First-principles data

We ran rev-vdW-DF2 on the band of the O-H stretch of weakly hydrogen-bonded OH bonded to Si (one mode per cell) at the reacting site before the step O-H* + O-Hf(NEtMe)3* → (O)2Hf(NEtMe)2* + HNEtMe (earlier: Hf(NEtMe)4 binds at O-H and loses NEtMe as HNEtMe) on amorphous SiO₂ surface with 4.1 OH groups per nm² (1.5 nm² cell) (remark: one small patch, and a learned potential made the glass) and found that its mean bond distance of the stretching bonds is 0.978 Å.